Computed values

r2SCAN+rVV10 run on KNbTe2 (P31m), (11-20) surface (remark: may be polar) finished: surface energy γ = 0.51 J/m^2
HSE run on LiCuZnTe2 (P-4m2) finished: computed lowest direct bandgap = 1.70 eV, computed Eg^SOC = 1.48 eV, density = 5.44 g/cm^3, energy above the convex hull of competing phases = 49 meV atom⁻¹
r²SCAN run on Mo3Au2Si6(001) (Immm) finished: surface energy γ = 1.16 J/m^2
r²SCAN run on Nd2Co2Al (P4/mbm) (remark: 4f levels left out) finished: computed band gap = 0.00 eV
an independent-particle absorption spectrum (r2SCAN, shifted to HSE06's gap) run on Ba7Sr6Hg(O2)14 (P-1), gap: HSE06, wavelength: 589, thickness: 500 finished: computed energy of the absorption threshold above the fundamental gap = 0.05 eV, real refractive index (589 nm) = 1.86, Δn(589 nm) = 0.165
r2SCAN+rVV10 run on NaSrZr2Zn6 (R3m) finished: formation energy from the elements = -0.25 eV atom⁻¹
r2SCAN+rVV10 run on Ba2CaB2N4 (P2_1/c) finished: magnetic moment per atom = 0.00 Bohr magnetons per atom
r²SCAN run on Zr2Ni2Sn(101) (P4_2/mnm), spin-paired calculation finished: workfunction = 3.77 eV